1. ZnInGaO4 [R3m], S on O's site, ordered model, (1 Ga + 3 Zn)-coordinated O site, neutral, 1e20 defects/cm³: PBEsol (partly with r2SCAN force constants) + T-matrix and Boltzmann transport (remark: the same calculation in r2SCAN missed its lab check; the real, disordered material conducts heat much less well) avg. phonon-defect relaxation rate 1/τ$_{def}$ (f = 0.5 THz) 0.0047 ns⁻¹
2. wurtzite GaN [P63mc], interstitial As, charge +3, no free-carrier scattering, 1e20 defects/cm³: r2SCAN + T-matrix and Boltzmann transport (remark: this method missed its lab check on dopants that give free carriers; the defect's scattering is probably a little low) avg. phonon-defect relaxation rate 1/τ$_{def}$ (f = 1 THz) 0.58 ns⁻¹, avg. phonon-defect relaxation rate 1/τ$_{def}$ (f = 1.5 THz) 38 ns⁻¹, avg. phonon-defect relaxation rate 1/τ$_{def}$ (f = 2 THz) 18 ns⁻¹, avg. phonon-defect relaxation rate 1/τ$_{def}$ (f = 3 THz) 69 ns⁻¹, avg. phonon-defect relaxation rate 1/τ$_{def}$ (f = 4 THz) 140 ns⁻¹, avg. phonon-defect relaxation rate 1/τ$_{def}$ (f = 6 THz) 140 ns⁻¹